First-principles data

a-SiO2 (4.1 Si-CH3/nm²), surface O atom (bonded to Si, and to In of the adsorbate; 2.3 Å below the adsorbate-free surface's top heavy atom) beside reacted InMe3 (split into C2H6In (on O) and CH3 (on Si)), coverage 0.69 per nm² by HSE06 ΔSCF on r2SCAN+rVV10 geometries (remark: its lab check passed, but had no case like this; one small patch, and a learned potential made the glass; other products may be lower) => core-level O 1s binding energy (from the vacuum level of the adsorbate-free surface, calibrated to one measured line) 535.40 eV, core-level O 1s binding-energy shift (relative to the substrate's own line) -1.88 eV
clean InP(110) slab, O atom (bonded to C, and to In of the surface; accepting an H bond from O) of intact adsorbed acetylacetone (enol), coverage 0.68 per nm² by PBEsol ΔSCF on r2SCAN+rVV10 geometries (remark: its lab check passed, but had no case like this; less sure, as electrons probably drifted into a level that the hole pulls down) => core-level O 1s binding energy (from the vacuum level of the adsorbate-free surface, calibrated to one measured line) 537.24 eV
bare a-InGaZnO4, O atom (in ClMoO2; bonded to Mo, and to Ga of the surface) of reacted MoO2Cl2 (split into ClMoO2 (on Ga and O) and Cl (on Zn)), coverage 0.86 per nm² by HSE06 ΔSCF on r2SCAN+rVV10 geometries (remark: its lab check passed, but had no case like this; one small patch, and a learned potential made the glass; other products may be lower) => core-level O 1s binding energy (from the vacuum level of the adsorbate-free surface, calibrated to one measured line) 538.19 eV, core-level O 1s binding-energy shift (relative to the substrate's own line) 2.14 eV
TiN(001)/a-Ta2O5/TiN(001) stack, O atom (bonded to 1 Ta at 1.85 Å and 1 Ti at 1.93 Å with an angle of 107°; 2.0 Å into the amorphous Ta2O5 from the electrode's outer plane) in a stack by PBEsol ΔSCF on r2SCAN geometries (remark: atoms' shifts narrowly missed their lab check; one small model of the interface; the oxide's binding energies are probably too high) => core-level O 1s binding energy (from the Fermi level, calibrated to one measured line) 530.08 eV
(-111)-oriented monoclinic HfO2 after surface hydroxylation (2.3 × 10¹⁴ terminal and 2.3 × 10¹⁴ bridging OH groups/cm²), surface O atom (bonded to H and 2 Hf; 0.3 Å below the adsorbate-free surface's top heavy atom) beside intact adsorbed O3, coverage 0.76 per nm² by PBEsol ΔSCF on r2SCAN+rVV10 geometries (remark: its lab check passed, but had no case like this) => core-level O 1s binding energy (from the vacuum level of the adsorbate-free surface, calibrated to one measured line) 536.33 eV, core-level O 1s binding-energy shift (relative to the substrate's own line) 0.98 eV
bare, unpassivated (-111) surface of the monoclinic polymorph of ZrO2, surface O atom (bonded to 2 Zr, and to Si of the adsorbate; 0.2 Å above the adsorbate-free surface's top heavy atom) beside the adsorbed product of the step SiMe3(NMe2) → SiMe3* + NMe2*, coverage 0.75 per nm² by HSE06 ΔSCF on r2SCAN+rVV10 geometries (remark: its lab check passed, but had no case like this; the product may have lower forms) => core-level O 1s binding energy (from the vacuum level of the adsorbate-free surface, calibrated to one measured line) 535.87 eV, core-level O 1s binding-energy shift (relative to the substrate's own line) 0.70 eV
amorphous Al2O3 with 7.2 F atoms/nm², surface O atom (bonded to 3 Al, and to Ga of the adsorbate; 2.0 Å below the adsorbate-free surface's top heavy atom) beside intact adsorbed GaMe3, coverage 0.90 per nm² by PBEsol ΔSCF on r2SCAN+rVV10 geometries (remark: its lab check passed, but had no case like this; one small patch, and a learned potential made the glass; the surface is metastable, as it has a lower form; at best metastable, as a reacted form is lower; a bond of the surface opens) => core-level O 1s binding energy (from the vacuum level of the adsorbate-free surface, calibrated to one measured line) 538.60 eV, core-level O 1s binding-energy shift (relative to the substrate's own line) 0.86 eV
bare β-Si3N4(0001), O atom (bonded to C, and to Si of the surface) of intact adsorbed acetic acid, coverage 0.67 per nm² by r2SCAN ΔSCF on r2SCAN+rVV10 geometries (remark: its lab check passed, but had no case like this; the surface is metastable, as it has a lower form; at best metastable, as a reacted form is lower) => core-level O 1s binding energy (from the vacuum level of the adsorbate-free surface, calibrated to one measured line) 537.36 eV
m-HfO2(010) with TiN(001) top and bottom electrodes and 3.7 additional O atoms per nm², O atom (bonded to 3 Hf at 2.07 to 2.27 Å; 2.3 Å from the defect's centre; 4.7 Å into the monoclinic HfO2(010) from the electrode's outer plane) at an O vacancy (4.3 Å into the monoclinic HfO2(010) from the electrode's outer plane) in a stack by r2SCAN ΔSCF (remark: atoms' shifts narrowly missed their lab check; one small model of the interface; includes a wider rearrangement of the stack; the oxide's binding energies are probably too high) => core-level O 1s binding energy (from the Fermi level, calibrated to one measured line) 530.91 eV
Ru(0001)/amorphous SiO2/Ru(0001) with an excess of 1.1 O atoms nm⁻², O atom (bonded to 1 Si at 1.64 Å and 2 Ru at 2.17 to 2.24 Å; 1.7 Å into the amorphous SiO2 from the electrode's outer plane) in a stack by r2SCAN ΔSCF (remark: atoms' shifts narrowly missed their lab check; one small model of the interface; the oxide's binding energies are probably too high) => core-level O 1s binding energy (from the Fermi level, calibrated to one measured line) 530.48 eV
amorphous Al2O3 between W(110) electrodes, mean line of the regular O atoms 3 to 5.5 Å from the metal in the amorphous Al2O3 in a stack by LAK ΔSCF on r2SCAN geometries (remark: one small model of the interface; the stack has a lower, rebuilt form; the oxide's binding energies are probably too high) => core-level O 1s binding energy (from the Fermi level, calibrated to one measured line) 531.98 eV
Si(100)(2×1) with 0.5 ML OH and 0.5 ML H paired on each dimer, with OH confined to one side of the row, O atom (in Cl2MoO2; bonded to Mo) of reacted MoO2Cl2 (inserted into a surface Si-Si bond), coverage 0.85 per nm² by r2SCAN ΔSCF on r2SCAN+rVV10 geometries (remark: its lab check passed, but had no case like this; other products may be lower; less sure, as electrons probably drifted into a level that the hole pulls down) => core-level O 1s binding energy (from the vacuum level of the adsorbate-free surface, calibrated to one measured line) 535.40 eV
bare Al(111), O atom (bonded to 2 O, and to Al of the surface) of intact adsorbed O3, coverage 0.91 per nm² by r2SCAN ΔSCF on r2SCAN+rVV10 geometries (remark: its lab check passed, but had no case like this; at best metastable, as a reacted form is lower) => core-level O 1s binding energy (from the Fermi level, calibrated to one measured line) 533.46 eV
clean (111) surface of iridium, O atom (in H2O; bonded to 2 H, and to Ir of the surface; donating an H bond to O) of reacted H2O2 (split into H2O (on Ir) and O (on Ir)), coverage 0.98 per nm² by r2SCAN ΔSCF on r2SCAN+rVV10 geometries (remark: other products may be lower) => core-level O 1s binding energy (from the Fermi level, calibrated to one measured line) 533.23 eV
amorphous Si2N2O with 1.7 NH2, 3.4 OH and 3.4 NH per nm², O atom (in C5HF6O2, which has no bond to the surface; bonded to C; accepting an H bond from O; one of 2 alike) of reacted hexafluoroacetylacetone (enol) (split into C5HF6O2 (with no bond to the surface) and H (on N)), coverage 0.85 per nm² by r2SCAN ΔSCF on r2SCAN+rVV10 geometries (remark: its lab check passed, but had no case like this; one small patch, and a learned potential made the glass; the surface is metastable, as it has a lower form; other products may be lower) => core-level O 1s binding energy (from the vacuum level of the adsorbate-free surface, calibrated to one measured line) 535.96 eV, core-level O 1s binding-energy shift (relative to the substrate's own line) -0.39 eV, initial-state part of the O 1s shift (relative to the substrate's own line) -0.31 eV, final-state (screening) part of the O 1s shift (relative to the substrate's own line) -0.08 eV
H/Si0.5Ge0.5(100)-(2×1) with two H per dimer, one on each atom, O atom (in C5H9O2; bonded to C, and to Si of the surface; accepting an H bond from O) of reacted acetylacetone (enol) (turned into C5H9O2 (with H from the slab, on Si)), coverage 0.82 per nm² by HSE06 ΔSCF on r2SCAN+rVV10 geometries (remark: one random arrangement of the alloy; other products may be lower) => core-level O 1s binding energy (from the vacuum level of the adsorbate-free surface, calibrated to one measured line) 536.27 eV